DFT (PBEsol) predicts that Ba$_{2}$OsRhO$_{6}$ [R$\bar{3}$, No. 148] has a volume of 12.9 Å³/atom. DFT (r2SCAN) predicts that the point defect Cd$_\text{Ga}$ in Ba$_{2}$Mg$_{2}$Ga [P$\bar{1}$, No. 2] (on 1 of 6 sublattice sites) has a substitution energy of 0.33 eV.